{"compound": "interstitial hydrogen near the interface of an Al₂O₃ layer on As-terminated GaAs(001)", "system": "2.4 Å into the GaAs from interface 2, the lower As-terminated (001) face of GaAs against Al2O3, bonded to 1 As at charge +1, bonded to 1 Ga at charge -1", "method": "HISS", "remark": "one site in one model; its depth differs with its charge; the same calculation in HSE06 missed its lab check", "defect transition level (+1/-1) above EV of GaAs [eV]": 1.33}
{"compound": "P vacancy near the pseudomorphic In₀.₅Ga₀.₅P/GaAs(001) interface", "system": "In₀.₅Ga₀.₅P side of interface 1, d = 0.7 Å, NN = 3 Ga + 1 In", "method": "TASK", "remark": "one site in one model; the same calculation in HSE06 missed its lab check", "defect transition level (+1/0) above EV of GaAs [eV]": 0.53}
{"compound": "HfO₂/GaAs(110) with Ga_As near the interface", "system": "site 7.3 Å inside GaAs from interface 1, where the upper (110) face of GaAs meets HfO₂, with 4 Ga nearest neighbours", "method": "r2SCAN", "remark": "one site in one model; one charge is only metastable; the same calculation in HSE06 missed its lab check", "defect transition level (+2/+1) above EV of GaAs [eV]": -0.66, "defect transition level (+1/0) above EV of GaAs [eV]": -0.13}
{"compound": "an As vacancy near the interface of pseudomorphic Al0.25Ga0.75As on GaAs(001)", "system": "0.7 Å into the GaAs from interface 1, at a site bonded to 4 Ga", "method": "HSE06", "remark": "one site in one model; the defect moves or rebonds away from this site; not converged with the cell's size; this method missed its lab check", "defect transition level (-1/-3) above EV of GaAs [eV]": 0.97, "CTL (-1/-3) depth below the GaAs CBM [eV]": 0.28, "defect transition level (-1/-3) above EV of Al₀.₂₅Ga₀.₇₅As [eV]": 1.11, "CTL (-1/-3) depth below the Al₀.₂₅Ga₀.₇₅As CBM [eV]": 0.47}